Calculated properties

| compound | symmetry | functional | bulk modulus K [GPa] |
|---|---|---|---|
| F7 K3 Si1 | P4/mbm, No. 127 | r²SCAN | 36 |
| NaCa4GaAs2Te3 | P21/c | r²SCAN+rVV10 | 43 |
| O15 Ta2 V4 | P4/n, No. 85 | r²SCAN | 44 |
| Li6 Mg1 O4 | Cmcm, No. 63 | r²SCAN | 87 |
| Ir2 Na2 O7 | I41md, No. 109 | r²SCAN | 144 |
| Ag1 Ir1 Pr2 | P21/m, No. 11 | r²SCAN | 66 |
| Cs1 In2 Te4 | C2/m, No. 12 | r²SCAN+rVV10 | 17 |
| BiTa29N50 | Amm2 | r²SCAN | 252 |